| Crystal | System | Theory | Remark | A(¹¹B) principal value (smallest in magnitude) [MHz] | Middle ¹¹B hyperfine tensor eigenvalue (ordered by magnitude) [MHz] | Largest-magnitude principal value of the ¹¹B hyperfine tensor [MHz] | Core polarisation term of the ¹¹B isotropic HFCC [MHz] |
|---|---|---|---|---|---|---|---|
| zinc-blende BN | nitrogen vacancy defect complexed with beryllium on the boron site (Vac_N–Be_B), charge -1, spin 1/2, about Cs symmetry, nucleus: B with 3 N at 1.54 to 1.62 Å, 2.67 Å from the atom with the most spin, mean of 2 alike | hybrid DFT (HSE06) | in a test radical the isotropic part was over 25% off the all-electron value | 60.8 | 61.8 | 82.6 | -6.30 |